Computed values

CsBaBi in No. 62 (element: Ba) was studied in r²SCAN, harmonic, where its square root of the one-axis MSD of barium atoms at 298 K calculated with the r²SCAN functional equals 0.150 Å.